Computed values

Crystal & System & Functional & Remark & H/D isotope effect on diffusivity (D$_H$/D$_D$) at 100 °C & H/D isotope effect on diffusivity (D$_H$/D$_D$) at 200 °C & H/D isotope effect on diffusivity (D$_H$/D$_D$) at 300 °C & H/D isotope effect on diffusivity (D$_H$/D$_D$) at 400 °C \\
\hline
interstitial H in amorphous In-Mg-O with an In/Mg atomic ratio of 5/1 & S5 (145-atom structural model) & r2SCAN + transition-state theory & a learned potential made the glass; not checked against measurements & 1.1 & 1.1 & 1.3 & 1.3 \\